[r²SCAN] monoclinic InAgCu6Ni4Sn4 (space group C2/m, No. 12) (remark: doubtful: the cell and its end members may not have kept one structure): ΔH_mix relative to AgCu3Ni2Sn2 (R-3m) and InCu3Ni2Sn2 (R-3m) = 14.66 meV per atom